Computed values

According to Boltzmann equation in r²SCAN+U+rVV10, CrI3 (P63/mcm) (remark: without scattering by spins) has a minimum over directions of the lattice thermal conductivity κ_l at 300 K from Boltzmann transport using r2SCAN with a Hubbard U correction of 0.58 W m⁻¹ K⁻¹, a κ_lat anisotropy ratio (max/min) at 300 K from BTE calculations using r2SCAN with a Hubbard U correction of 15.35 and a directionally averaged lattice thermal conductivity κ_lat at 300 K from r2SCAN+U with van der Waals corrections of 3.33 W m⁻¹ K⁻¹.